First-principles data

DFT-r2SCAN run on amorphous In-Ga-Zn oxide (In:Ga:Zn = 3:1:1), O atom (bonded to 3 In and 1 Ga; 2.77 Å from the defect) at an O vacancy with one H 3.6 Å away (charge -1; as H on metal; the missing O was bonded to 2 In and 1 Zn; the metals nearest to the vacant site are In at 1.6 Å, In at 2.1 Å, In at 2.2 Å, Zn at 2.6 Å and Zn at 3.1 Å) (remark: such values missed their lab check; a learned potential made the glass; it may ionize in a larger cell; metals trap two of the electrons, and in HSE06 such forms are almost never as stable as charge +1) finished: quadrupole coupling C_Q of ¹⁷O = -1.97 MHz, field-gradient asymmetry η = 0.40
DFT-r2SCAN run on amorphous In2O3, O atom (bonded to 4 In; 2.73 Å from the defect) at an O vacancy holding one H (charge -1; as H on metal; the missing O was bonded to 3 In; nearest metals In at 1.7 Å, In at 1.9 Å, In at 2.2 Å, In at 3.3 Å and In at 3.7 Å) (remark: such values missed their lab check; a learned potential made the glass; the structure isn't a minimum in HSE06; it may ionize in a larger cell; metals trap two of the electrons, and in HSE06 such forms are almost never as stable as charge +1) finished: quadrupole coupling C_Q of ¹⁷O = 2.33 MHz, field-gradient asymmetry η = 0.51
DFT-r2SCAN run on amorphous In-Ga-Zn oxide (In:Ga:Zn = 5:1:3), O atom (bonded to 2 In and 2 Zn; 2.84 Å from the defect) at interstitial H (charge -1; as H on metal; nearest metals Zn at 1.7 Å, In at 1.9 Å, Zn at 2.6 Å, In at 3.2 Å and In at 3.3 Å) (remark: such values missed their lab check; a learned potential made the glass; usually not the lowest form at this charge; includes a lasting rearrangement of the glass) finished: quadrupole coupling C_Q of ¹⁷O = 2.51 MHz, field-gradient asymmetry η = 0.64
LAK on r²SCAN geometries run on amorphous indium zinc oxide with an atomic In:Zn ratio of 2:1, O atom (bonded to 4 In; 3.93 Å from the defect) at an O vacancy (charge +2; the missing O was bonded to 3 In; nearest metals In at 1.9 Å, In at 2.2 Å, In at 2.5 Å, In at 3.0 Å and In at 3.2 Å) (remark: such values missed their lab check; a learned potential made the glass) finished: quadrupole coupling C_Q of ¹⁷O = 2.26 MHz
DFT-r2SCAN run on amorphous In-Ga-Zn oxide (In:Ga:Zn = 1:3:6), O atom (bonded to 1 Ga and 2 Zn; 3.94 Å from the defect) at an O vacancy holding one H (charge +1; as H on metal; the missing O was bonded to 1 Ga and 2 Zn; nearest metals Zn at 1.8 Å, Ga at 1.8 Å, Ga at 2.8 Å, Zn at 2.9 Å and Zn at 3.4 Å) (remark: such values missed their lab check; a learned potential made the glass; the sign means little, as η is near 1) finished: quadrupole coupling C_Q of ¹⁷O = -4.15 MHz, field-gradient asymmetry η = 0.92
LAK on r²SCAN geometries run on amorphous In-Ga-Zn oxide (In:Ga:Zn = 2:1:1), O atom (bonded to 2 In, 1 Ga and 1 Zn; 3.98 Å from the defect) at an O vacancy holding one H (charge +1; as H on metal; the missing O was bonded to 1 In and 2 Ga; nearest metals Ga at 1.7 Å, Ga at 2.2 Å, In at 2.3 Å, In at 3.0 Å and Zn at 3.4 Å) (remark: such values missed their lab check; a learned potential made the glass) finished: quadrupole coupling C_Q of ¹⁷O = -3.40 MHz
HSE06 on r²SCAN geometries run on amorphous indium gallium oxide with an atomic In:Ga ratio of 2:1, O atom (bonded to 2 In and 1 Ga; 2.89 Å from the defect) at an O vacancy holding one H (charge +1; as H on metal; the missing O was bonded to 1 In and 2 Ga; nearest metals Ga at 1.8 Å, Ga at 2.0 Å, In at 2.6 Å, In at 3.3 Å and In at 3.3 Å) (remark: such values missed their lab check; a learned potential made the glass) finished: quadrupole coupling C_Q of ¹⁷O = 3.83 MHz
LAK on r²SCAN geometries run on a-In–Ga–Zn–O with cation ratio In:Ga:Zn = 5:1:6, O atom (bonded to 3 In and 1 Zn at 2.02 to 2.18 Å), defect-free, quenched sample 6 (remark: such values missed their lab check; a learned potential made the glass) finished: quadrupole coupling C_Q of ¹⁷O = 1.90 MHz
HSE06 on r²SCAN geometries run on a-InGaZnO4 cooled at a rate of 3 × 10¹² K/s, O atom (neighbours Ga at 1.82 Å (which has 4 O), Zn at 1.92 Å (4 O), In at 2.10 Å (4 O); 2.59 Å from the defect) at an O vacancy with one H 2.1 Å away (charge -1; as H on metal; the missing O was bonded to 2 In, 1 Ga and 1 Zn; the metals nearest to the vacant site are In at 1.3 Å, In at 2.1 Å, Ga at 2.3 Å, Zn at 2.7 Å and Ga at 3.4 Å) (remark: such values missed their lab check; a learned potential made the glass; metals trap two of the electrons, and in HSE06 such forms are almost never as stable as charge +1) finished: quadrupole coupling C_Q of ¹⁷O = 4.96 MHz, field-gradient asymmetry η = 0.47
DFT-r2SCAN run on amorphous gallium zinc oxide with an atomic Ga:Zn ratio of 2:1, O atom (neighbours Ga at 1.84 Å (which has 4 O), Ga at 1.87 Å (4 O), Zn at 2.06 Å (2 O); 3.32 Å from the defect) at an O vacancy (charge 0; the missing O was bonded to 2 Ga and 2 Zn; nearest metals Zn at 1.6 Å, Zn at 1.6 Å, Ga at 1.9 Å, Ga at 2.5 Å and Ga at 3.5 Å) (remark: such values missed their lab check; a learned potential made the glass) finished: quadrupole coupling C_Q of ¹⁷O = 5.49 MHz, field-gradient asymmetry η = 0.85
LAK on r²SCAN geometries run on a-In–Ga–Zn–O with cation ratio In:Ga:Zn = 1:1:2, O atom (bonded to 1 Ga and 2 Zn; 2.64 Å from the defect) at an O vacancy with one H 4.3 Å away (charge -1; as H on metal; the missing O was bonded to 2 In and 2 Zn; the metals nearest to the vacant site are In at 1.7 Å, Zn at 1.9 Å, Zn at 2.0 Å, Zn at 2.6 Å and Zn at 3.3 Å) (remark: such values missed their lab check; a learned potential made the glass; it may ionize in a larger cell; metals trap two of the electrons, and in HSE06 such forms are almost never as stable as charge +1; includes a lasting rearrangement of the glass) finished: quadrupole coupling C_Q of ¹⁷O = -4.24 MHz
DFT-r2SCAN run on amorphous In-Ga oxide (In:Ga = 3:1), O atom (bonded to 3 In and 1 Ga; 3.24 Å from the defect) at interstitial H (charge -1; as a hydroxyl; nearest metals In at 2.5 Å, In at 2.6 Å, In at 2.8 Å, In at 3.0 Å and In at 3.3 Å) (remark: such values missed their lab check; a learned potential made the glass; it may ionize in a larger cell; metals trap two of the electrons, and in HSE06 such forms are almost never as stable as charge +1) finished: quadrupole coupling C_Q of ¹⁷O = -1.58 MHz, field-gradient asymmetry η = 0.64
LAK on r²SCAN geometries run on amorphous indium zinc oxide with an atomic In:Zn ratio of 1:5, O atom (bonded to 3 In and 1 Zn at 1.96 to 2.44 Å), defect-free, quenched sample 5 (remark: such values missed their lab check; a learned potential made the glass) finished: quadrupole coupling C_Q of ¹⁷O = 2.50 MHz
r²SCAN with semicore states run on amorphous indium gallium oxide with an atomic In:Ga ratio of 1:5, O atom (bonded to 3 Ga at 1.87 to 1.90 Å), defect-free, quenched sample 7 (remark: such values missed their lab check; a learned potential made the glass) finished: quadrupole coupling C_Q of ¹⁷O = 6.61 MHz
LAK on r²SCAN geometries run on amorphous indium gallium oxide with an atomic In:Ga ratio of 1:2, O atom (bonded to 1 In and 3 Ga at 1.93 to 2.43 Å), defect-free, quenched sample 3 (remark: such values missed their lab check; a learned potential made the glass; the sign means little, as η is near 1) finished: quadrupole coupling C_Q of ¹⁷O = 2.77 MHz
LAK on r²SCAN geometries run on amorphous In-Zn oxide (In:Zn = 1:2), O atom (bonded to 2 In and 2 Zn; 3.42 Å from the defect) at an O vacancy holding two H (charge 0; as two H on metals; the missing O was bonded to 2 In and 1 Zn; nearest metals Zn at 1.8 Å, In at 1.9 Å, In at 2.4 Å, In at 3.1 Å and Zn at 3.6 Å) (remark: such values missed their lab check; a learned potential made the glass) finished: quadrupole coupling C_Q of ¹⁷O = 1.32 MHz